Computed values

Calculations on multilayer WSe2 (layers: 5, stacking: AbA BcB AbA BaB AbA) (site letters run upward through the stack, cations lowercase and anions uppercase) with rev-vdW-DF2 with spin-orbit coupling (remark: not checked against measurements) yield a vacuum-aligned CBM at fractional position 0.56 along Γ→K (top-side vacuum reference) of -4.090 eV, a wavefunction weight on layer 1 from the bottom at the conduction band edge Ec of 11 %, a wavefunction weight on layer 2 from the bottom at the conduction band edge Ec of 23 %, a wavefunction weight on layer 3 from the bottom at the conduction band edge Ec of 40 %, a wavefunction weight on layer 4 from the bottom at the conduction band edge Ec of 16 % and a wavefunction weight on layer 5 from the bottom at the conduction band edge Ec of 9 %. Calculations on a 5-layer stack of MoS2 in AbA BcB AbA BcB CbC stacking (sites lettered from the bottom, anions in capitals) with HSE06 on r2SCAN+rVV10 geometries (remark: not checked against measurements) yield a conduction band minimum at K relative to the top vacuum level of -4.270 eV, a wavefunction weight on layer 1 from the bottom at the conduction band edge Ec of 0.00 %, a wavefunction weight on layer 2 from the bottom at the conduction band edge Ec of 0.00 %, a wavefunction weight on layer 3 from the bottom at the conduction band edge Ec of 100 %, a wavefunction weight on layer 4 from the bottom at the conduction band edge Ec of 0.00 % and a wavefunction weight on layer 5 from the bottom at the conduction band edge Ec of 0.00 %. Calculations on a 5-layer stack of BN in Ab Ca Bc Cb Ba stacking (site letters run upward through the stack, cations lowercase and anions uppercase) with HSE06 on r2SCAN+rVV10 geometries (remark: not checked against measurements) yield a CBM energy at the M point referenced to the top-surface vacuum level of -0.969 eV, a wavefunction weight on layer 1 from the bottom at the conduction band edge Ec of 28 %, a wavefunction weight on layer 2 from the bottom at the conduction band edge Ec of 34 %, a wavefunction weight on layer 3 from the bottom at the conduction band edge Ec of 26 %, a wavefunction weight on layer 4 from the bottom at the conduction band edge Ec of 10 % and a wavefunction weight on layer 5 from the bottom at the conduction band edge Ec of 2 %. With r2SCAN+rVV10, we obtain for AbA-BcB-AbA-BcB-AbA-stacked 5-layer WS2 (site letters run upward through the stack, cations lowercase and anions uppercase) (remark: not checked against measurements) a vacuum-aligned CBM at fractional position 0.53 along Γ→K (top-side vacuum reference) of -4.030 eV, a wavefunction weight on layer 1 from the bottom at the conduction band edge Ec of 10 %, a wavefunction weight on layer 2 from the bottom at the conduction band edge Ec of 21 %, a wavefunction weight on layer 3 from the bottom at the conduction band edge Ec of 38 %, a wavefunction weight on layer 4 from the bottom at the conduction band edge Ec of 21 % and a wavefunction weight on layer 5 from the bottom at the conduction band edge Ec of 10 %.